Simulation summary

* Ti3WC4 (R-3m, No. 166): r2SCAN+rVV10 calculated density 7.70 g/cm³, decomposition energy (negative if stable) 57 meV atom⁻¹, atomization energy per atom 7.53 eV per atom, total density of states (TDOS) at E_F 0.23 per eV per atom